* Li₄CoHfO₆ (No. 5): r2SCAN+U n-type DOS effective mass 4.7 m_0, effective density of states at the conduction band edge at 300 K 2.6e+20 cm⁻³, energy distance to the next-lowest conduction band with the same spin orientation 0.05 eV, effective hole mass 5.4 m_0, density-of-states mass md* for holes 6.6 m_0, Nv at 300 K 4.2e+20 cm⁻³